Computed values

Compound, Space group, System, Functional, Remark, Formation energy from the elements [eV atom⁻¹], lab value
Hf4Se10Ti, No. 12, -, r²SCAN, doubtful: it includes the strain energy of another functional's geometry, -1.49, -
AlB2In2Sb5, No. 20, -, r²SCAN, -, 0.19, -
C6MoSi2Ti3, No. 5, -, PET-OMAD-S (machine-learned potential), -, 0.03, -
AgAlSSe, No. 9, -, PET-OMAD-S+D3(BJ) (machine-learned potential), -, -0.64, -
H4Na2Pd, No. 139, -, PBEsol, -, -0.26, -
N3NbTa2, No. 46, -, MACE-MPA-0 (machine-learned potential), -, -1.02, -
Al2Ga, No. 139, -, PBE+D2, doubtful: it includes the strain energy of another functional's geometry, 0.03, -
CaO3Ti, No. 148, -, r²SCAN, -, -3.43, "CaO3Ti (perovskite, Pnma): formation enthalpy = -1661 kJ/mol, or -3.4423 eV/atom (298.15 K)"
GeSi3, No. 63, -, SevenNet-0 (machine-learned potential), -, -0.01, -
F3La2N3Y2, No. 6, -, r²SCAN, doubtful: it includes the strain energy of another functional's geometry, -2.76, -
Zn2Ge2As3P, C2, -, PBE, -, -0.18, -
As3PSn2Zn2, No. 5, -, optB86b-vdW, doubtful: it includes the strain energy of another functional's geometry, -0.16, -
InGa2N3, Cm, -, PET-OMAD-S (machine-learned potential), -, -0.38, -
GaAl4P4As, R3m, -, PET-MAD-S 1.6+D3(BJ) (machine-learned potential), -, -0.65, -
AlInSe4Tl2, No. 121, -, PET-OMAD-S (machine-learned potential), -, -0.60, -
As2S2Se, No. 8, -, rev-vdW-DF2, -, -0.20, -
Mo4Ti3, No. 12, -, PBE, -, -0.10, -
C2GeO6, No. 21, -, revPBE, doubtful: it includes the strain energy of another functional's geometry, -0.74, -
Cs4Sb3AsP2, Cm, -, LDA, doubtful: it includes the strain energy of another functional's geometry, -0.35, -
Ge2Si, No. 156, -, r²SCAN, doubtful: it includes the strain energy of another functional's geometry, 0.02, -
N2ScY, No. 123, -, MACE-MPA-0 (machine-learned potential), -, -1.77, -
In2Ga4AlSb7, R3m, -, WC, doubtful: it includes the strain energy of another functional's geometry, -0.08, -
CsCl-type AlNi, -, -, AM05, doubtful: it includes the strain energy of another functional's geometry, -0.68, formation enthalpy = -28.1 kcal/mol (298 K)
YSc6N7, R-3m, -, TPSS, doubtful: it includes the strain energy of another functional's geometry, -1.97, -
S3Se5Sn4, No. 1, -, PBE, doubtful: it includes the strain energy of another functional's geometry, -0.30, -
HfSnSi2O8, I-4m2, -, PBE, -, -2.64, -
AgCu, No. 129, -, PBEsol, -, 0.06, -
Cd3Se2S, Cc, -, r²SCAN, -, -0.78, -
Cd2HfSnO6, R3, -, PBEsol, -, -2.04, -
Al3B2GaN6, No. 8, -, PBE, -, -0.92, -
InGaS2, -, sheet, PBE, -, -0.59, -
BrCdCl, No. 8, -, LDA, -, -1.40, -